Simulation summary

PBEsol gives the Σ99 (771)[1-10] STGB in FCC silver (remark: the same calculation in r2SCAN missed its lab check; a lower structure may exist; may depend on the cell's size) a grain-boundary energy, γGB of 0.433 J/m².
PBEsol predicts that the asymmetric 29° grain boundary (3 -1 0)/(-1 1 0) in δ-Ni2Si (remark: not checked against measurements; may depend on the cell's size) has a grain-boundary energy γGB of 1.02 J/m².
PBEsol predicts that the Σ9 (221)[1-10] symmetric tilt grain boundary in fluorite CoSi2 (remark: not checked against measurements; may include another fault beside the boundary; a lower structure may exist) has a grain-boundary energy, γGB of 0.947 J/m².
PBEsol predicts that the Σ15 (5-12)[11-2] symmetric tilt grain boundary in L12 Al3Sc (remark: not checked against measurements) has a grain-boundary energy, γGB of 1.020 J/m².
RPBE predicts that the (102) twin boundary in MnP-type NiSi (remark: not checked against measurements) has a grain-boundary energy, γGB of 0.547 J/m².
r²SCAN gives the asymmetric 48.9° grain boundary (1 -4 0)/(-10 -2 7) (Σ51) in L12 Al3Lu (remark: not checked against measurements) a grain-boundary energy γGB of 1.04 J/m².
PBEsol predicts that the (101)[010] symmetric tilt grain boundary in C11b MoSi2 (remark: not checked against measurements) has a grain-boundary energy, γGB of 0.686 J/m².
r²SCAN predicts that the (21-31) twin interface in WC-type MoP (remark: not checked against measurements) has a grain-boundary energy γGB of 1.571 J/m² and a Vxs/A of 0.29 Å.
r²SCAN gives the Σ83 (735)[11-2] symmetric tilt grain boundary in rock-salt HfN (remark: not checked against measurements) a grain-boundary energy γGB of 1.989 J/m² and a Vxs/A of 0.83 Å.
PBEsol gives the Σ11 (332)[1-10] symmetric tilt grain boundary in rock-salt TiN (remark: not checked against measurements) a grain-boundary energy, γGB of 2.376 J/m².
PBEsol predicts that the Σ5 (210)[001] symmetric tilt grain boundary in fcc Au (remark: the same calculation in r2SCAN missed its lab check) has a grain-boundary energy, γGB of 0.555 J/m².
RPBE predicts that the asymmetric 33.6° grain boundary (-2 -13 5)/(-3 -3 2) (Σ33) in CsCl-type ScAl (remark: not checked against measurements; a lower structure may exist; may depend on the cell's size) has a grain-boundary energy γGB of 0.57 J/m².